Simulation summary

PBEsol gives a (10-10) slab of MgVN2 (space group #166) (6.7 Å film) a net magnetization of 0.1 μ_B/atom.

PBEsol gives the (101) surface of ScTa4Fe5 (space group P4/mmm) (8.9 Å film) a net magnetization of 0.4 μ_B/atom.

HSE06 gives a (10-10) slab of CmCl3 (space group #176) (12.7 Å film) a net magnetization of 1.8 μ_B/atom.

HSE06 predicts that the (010) surface of Cu3Nb2O8 (space group P-1) (9.6 Å film) (remark: not the ground state) has a net magnetization of 0.2 μ_B/atom.